Computed values

r2SCAN run on Pt6Ba2SiAs (space group R-3m, rhombohedral) finished: N(E_F) = 0.38 per eV per atom
r2SCAN run on Nd-Rh-Sn compound NdRhSn (space group P-62m, hexagonal) finished: N(E_F) = 0.79 per eV per atom
r2SCAN run on Y2PdAs2 (space group P63mc) finished: N(E_F) = 0.14 per eV per atom
r2SCAN run on TbGa (space group Cmcm) finished: N(E_F) = 0.57 per eV per atom
r2SCAN run on Sr-Pt-In-Sn compound SrPt2InSn (space group P21/m, monoclinic) finished: N(E_F) = 0.47 per eV per atom
r2SCAN run on Zr-Ti-Pd compound ZrTi2Pd8 (space group C2/m, monoclinic) finished: N(E_F) = 0.57 per eV per atom
r2SCAN run on HfTaB3 (hafnium tantalum boride) (space group Cmcm, orthorhombic) finished: N(E_F) = 0.14 per eV per atom
r2SCAN run on Zr5Si3B (space group P63/mcm, hexagonal) finished: N(E_F) = 0.61 per eV per atom